1. one F atom on free-standing graphene with a six-atom hole (one ring) whose 6 rim atoms each carry one H: r²SCAN+rVV10 (remark: r2SCAN+rVV10 missed the one such barrier measured; the top is no saddle, but the path's highest minimum) relative energy of the penetration transition state, pristine-sheet adatom reference -1.24 eV
2. single Pt adatom on suspended monolayer 1H (trigonal prismatic) MoS2 with one Mo site occupied by Re: r²SCAN+rVV10 (remark: this method missed its lab check; a lower state that displaces an atom of the sheet isn't counted) lowest-energy-site energy with respect to an adatom on the pristine monolayer -0.10 eV